First-principles data

Sb on Zn's site in wurtzite ZnO in P63mc (charge +2, 1 unpaired electron) was studied in PBEsol, where its nearest-neighbor Sb–O distance (3 O atoms) equals 2.01 Å, its Sb–O bond-stretching stiffness for each of the 3 O atoms closest to Sb equals 12.8 eV/Å², its Sb–O distance (4th nearest O atom) equals 2.02 Å and its k_stretch(Sb–O) for the 4th nearest O equals 11.7 eV/Å².